First-principles data

Ni(CO)₂(PF₃)⁻ + CO⁺ ion-pair channel of gas-phase Ni(CO)₃(PF₃) under electron impact by r2SCAN-D4//ωB97X-D3(BJ) (remark: not checked against measurements) → 0 K thermochemical threshold energy 13.73 eV
dissociation of an isolated SF₃ molecule into SF₂ and F⁻ upon capture of a free electron by PBE0-D3(BJ)//ωB97X-D3(BJ) (remark: not checked against measurements) → 0 K thermochemical threshold energy -0.62 eV
gas-phase dissociative ionization e⁻ + SnCl(OMe) → SnCl + OCH3⁺ (rearranged) + 2 e⁻ by r2SCAN-D4//ωB97X-D3(BJ) (remark: not checked against measurements) → 0 K thermochemical threshold energy 10.74 eV
gas-phase dissociative electron attachment e⁻ + PH2Ph → PH2 + Ph⁻ by ωB97M-V//ωB97X-D3(BJ) (remark: not checked against measurements) → 0 K thermochemical threshold energy 2.42 eV
dissociative ionization of gas-phase ScCl₂(SH) by electron impact to give ScCl(SH)⁺ + Cl + 2e⁻ by CCSD(T)//ωB97X-D3(BJ) (remark: not checked against measurements) → 0 K thermochemical threshold energy 12.17 eV
gas-phase dissociative electron attachment e⁻ + AlMe2(NH2) → AlMe(NH2)⁻ + CH3 by r2SCAN-D4//ωB97X-D3(BJ) (remark: not checked against measurements) → 0 K thermochemical threshold energy 2.53 eV
the gas-phase dissociative electron attachment e⁻ + AlF3 → AlF2⁻ + F by ωB97M-V//ωB97X-D3(BJ) (remark: not checked against measurements) → 0 K thermochemical threshold energy 4.56 eV
the gas-phase dissociative ionization e⁻ + BCl(NMe3) → BCl + NMe3⁺ + 2 e⁻ by B2GP-PLYP-D3(BJ)//ωB97X-D3(BJ) (remark: not checked against measurements) → 0 K thermochemical threshold energy 8.26 eV
dissociation of an isolated OsH₂ molecule into OsH and H⁻ upon capture of a free electron by ωB97M-V//ωB97X-D3(BJ) (remark: not checked against measurements) → 0 K thermochemical threshold energy 1.96 eV
gas-phase dissociative ionization e⁻ + Ni(CO)(PMe3) → Ni(CO) + PMe3⁺ + 2 e⁻ by r2SCAN-D4//ωB97X-D3(BJ) (remark: not checked against measurements) → 0 K thermochemical threshold energy 9.65 eV
BH⁻ + PH₃⁺ ion-pair channel of gas-phase BH(PH₃) under electron impact by B2GP-PLYP-D3(BJ)//ωB97X-D3(BJ) (remark: not checked against measurements) → 0 K thermochemical threshold energy 10.46 eV
dissociative attachment process e + SiH₂Cl → H + SiHCl⁻ in the gas phase by ωB97M-V//ωB97X-D3(BJ) (remark: not checked against measurements) → 0 K thermochemical threshold energy 1.32 eV
reaction YCl₃(C₂H₄)(g) + e⁻ → YCl₃⁺(g) + C₂H₄(g) + 2e⁻ by B2GP-PLYP-D3(BJ)//ωB97X-D3(BJ) (remark: not checked against measurements) → 0 K thermochemical threshold energy 11.47 eV
the gas-phase ion-pair formation e⁻ + Hf(EtCp) → Hf⁺ + EtCp⁻ + e⁻ by ωB97M-V//ωB97X-D3(BJ) (remark: not checked against measurements; spin-contaminated; an atom's spin-orbit lowering may be too small) → 0 K thermochemical threshold energy 8.95 eV
gas-phase dissociative electron attachment e⁻ + ZrCl(OMe)2 → ZrCl(OMe) + OCH3⁻ by r2SCAN-D4//ωB97X-D3(BJ) (remark: not checked against measurements; a ground state's spin is unsure) → 0 K thermochemical threshold energy 3.64 eV
gas-phase dissociative ionization e⁻ + SnH2Me → SnH2⁺ (as loosely held pieces) + CH3 + 2 e⁻ by ωB97M-V//ωB97X-D3(BJ) (remark: not checked against measurements) → 0 K thermochemical threshold energy 9.45 eV
dissociative ionization of gas-phase YCl₃(PH₃) by electron impact to give YCl₂(PH₃)⁺ + Cl + 2e⁻ by PBE0-D3(BJ)//ωB97X-D3(BJ) (remark: not checked against measurements) → 0 K thermochemical threshold energy 11.20 eV
process FeF(CO)₂(g) + e⁻ → Fe(CO)₂(g) + F⁺(g) + 2e⁻ by r2SCAN-D4//ωB97X-D3(BJ) (remark: not checked against measurements; the double hybrid and the other functionals disagree; a ground state's spin is unsure) → 0 K thermochemical threshold energy 22.78 eV
gas-phase dissociative ionization e⁻ + Rh(EtCp)(CO)2 → Rh(EtCp)(CO) + CO⁺ + 2 e⁻ by r2SCAN-D4//ωB97X-D3(BJ) (remark: not checked against measurements; a ground state's spin is unsure) → 0 K thermochemical threshold energy 16.40 eV
SeH⁻ formation through loss of neutral CF₃ in DEA to gaseous SeH(CF₃) by PBE0-D3(BJ)//ωB97X-D3(BJ) (remark: not checked against measurements) → 0 K thermochemical threshold energy 0.55 eV
dissociative attachment process e + ClOF → O + ClF⁻ in the gas phase by B2GP-PLYP-D3(BJ)//ωB97X-D3(BJ) (remark: not checked against measurements) → 0 K thermochemical threshold energy -0.80 eV
gas-phase dissociative ionization e⁻ + BMe2Br → BMe2 + Br⁺ + 2 e⁻ by PBE0-D3(BJ)//ωB97X-D3(BJ) (remark: not checked against measurements) → 0 K thermochemical threshold energy 16.26 eV
dissociative attachment process e + SiFI → I + SiF⁻ in the gas phase by ωB97M-V//ωB97X-D3(BJ) (remark: not checked against measurements) → 0 K thermochemical threshold energy 2.33 eV
the gas-phase ion-pair formation e⁻ + GeMe3(OiPr) → GeMe3⁻ + OiPr⁺ (rearranged) + e⁻ by B2GP-PLYP-D3(BJ)//ωB97X-D3(BJ) (remark: not checked against measurements) → 0 K thermochemical threshold energy 8.58 eV
the gas-phase dissociative electron attachment e⁻ + As(vinyl)2 → As(vinyl)⁻ + C2H3 by PBE0-D3(BJ)//ωB97X-D3(BJ) (remark: not checked against measurements) → 0 K thermochemical threshold energy 2.04 eV
gas-phase dissociative ionization e⁻ + GeH2(vinyl) → GeH2⁺ (as loosely held pieces) + C2H3 + 2 e⁻ by ωB97M-V//ωB97X-D3(BJ) (remark: not checked against measurements) → 0 K thermochemical threshold energy 11.23 eV
gas-phase dissociative electron attachment e⁻ + IrCp(NMe3) → Ir(NMe3) + Cp⁻ by r2SCAN-D4//ωB97X-D3(BJ) (remark: not checked against measurements) → 0 K thermochemical threshold energy 1.79 eV
IrH⁻ formation through loss of neutral PF₃ in DEA to gaseous IrH(PF₃) by CCSD(T)//ωB97X-D3(BJ) (remark: not checked against measurements; includes a large, rough spin-orbit shift) → 0 K thermochemical threshold energy 1.02 eV
the gas-phase dissociative ionization e⁻ + Mg(NCO)2 → Mg(NCO)⁺ + NCO + 2 e⁻ by CCSD(T)//ωB97X-D3(BJ) (remark: not checked against measurements) → 0 K thermochemical threshold energy 12.58 eV
the gas-phase ion-pair formation e⁻ + MeSH → CH3⁺ + SH⁻ + e⁻, parent molecule: methanethiol by r2SCAN-D4//ωB97X-D3(BJ) (remark: not checked against measurements) → 0 K thermochemical threshold energy 10.86 eV
gas-phase dissociative ionization e⁻ + ScMe3 → ScMe2 + CH3⁺ + 2 e⁻ by PBE0-D3(BJ)//ωB97X-D3(BJ) (remark: not checked against measurements) → 0 K thermochemical threshold energy 12.79 eV
gas-phase dissociative ionization e⁻ + C2H3F → CHF=CH⁺ (rearranged) + H + 2 e⁻, parent molecule: fluoroethylene by B2GP-PLYP-D3(BJ)//ωB97X-D3(BJ) (remark: this method's mean absolute error is over its lab check's limit) → 0 K thermochemical threshold energy 13.50 eV